DFT results

Within PBEsol, the (010) surface of CoTiRhSe4 in Cm (8.7 Å film) is found to have a γ_surf of 0.8 J/m².
Within PBEsol, the neutral Mg vacancy (V_Mg) (10-fold site) in Ba2Mg6Ge3 in P31m, #157 (supercell size: 33 atoms, reference: pure elements) is found to have a formation enthalpy of 1.2 eV.
Within HSE06, the neutral Al vacancy (V_Al) (9-fold site) in Ir2Cu3Al3 in P3m1, #156 (32-atom supercell) is found to have a density of states within about 0.4 eV of the Fermi energy of 0.270 states/eV per atom.
TaNbMo2C4 in Cm, #8 was studied in HISS (remark: doubtful: it includes the strain energy of another functional's geometry), where its mixing energy relative to Ta3NbC4 and NbMo3C4 in the Fmm2 structure equals 5.276 meV/atom.
a TiMoCu(100) slab in P4/nmm, #129 (film thickness 7.8 Å) was studied in HSE06 (remark: doubtful: it includes the strain energy of another functional's geometry), where its γ_surf equals 2.8 J/m².
Within r2SCAN, the neutral Sc vacancy (V_Sc) in Sc2CS in R-3m, #166 (supercell size: 28 atoms, reference: pure elements) is found to have a formation enthalpy of 7.8 eV.
Within HSE06, a Ga3AlP3Sb(11-20) slab in R3m, #160 (film thickness 4.0 Å) is found to have an average nearest-neighbor distance ⟨dNN⟩ of 2.332 Å, a film thickness measured between the outermost atomic centers of 3.095 Å and a shortest nearest-neighbor distance of 2.283 Å.
a Zr3RhNi2Ga3(10-10) slab in P-62m, #189 (film thickness 6.0 Å) was studied in r2SCAN, where its average nearest-neighbor distance ⟨dNN⟩ equals 2.529 Å, its film thickness measured between the outermost atomic centers equals 4.526 Å and its shortest nearest-neighbor distance equals 2.432 Å.
Nb2RhAu2 in Immm, #71 was studied in PBEsol (remark: without LO-TO splitting), where its maximum zone-center phonon frequency (no LO-TO splitting) equals 210 1/cm.
The neutral Fe vacancy (V_Fe) in ZrFeCo4 in F-43m, #216 (24-atom supercell) was studied in HSE06, where its density of states within about 0.4 eV of the Fermi energy equals 0.445 states/eV per atom, its spin polarization near the Fermi level equals -27.11 %, its total spin moment per cell equals 35.63 μB and its maximum local spin moment equals 3.451 μB.
KClF2 in R-3m, #166 was studied in SCAN+rVV10 (remark: doubtful: it includes the strain energy of another functional's geometry), where its ΔHf equals -1.9 eV atom⁻¹.
Within optB88-vdW, Ta2WMoC4 in P3m1, #156 is found to have a theoretical band gap of 0.0 eV.
Within PBEsol, beryllium peroxide in Pa-3, #205 is found to have a ΔHf of -1.5 eV atom⁻¹.
Within RS-DDH, an Y-on-Sc substitution (Y_Sc) in LaScB2O6 in R-3, #148 (1 in every 4 substituted) is found to have a theoretical width of the largest electronic gap close to EF of 7.665 eV and a theoretical E_gap (HOMO-LUMO) of 7.665 eV.
zinc metagermanate ilmenite was studied in PBEsol, where its stiffness matrix element C33 equals 264.6 GPa, its stiffness matrix element C44 equals 26.43 GPa, its νH equals 0.363, its longitudinal acoustic velocity (polycrystalline average) equals 6.474 km/s, its S-wave velocity of the polycrystalline material equals 3.006 km/s and its elastic Debye temperature θD equals 468.8 K.
A neutral O vacancy (site 5 of 8) in Ti3SiO8 in Cm (36-atom cell) was studied in HSEsol, where its theoretical width of the largest electronic gap close to EF equals 2.467 eV and its theoretical E_gap (HOMO-LUMO) equals 1.919 eV.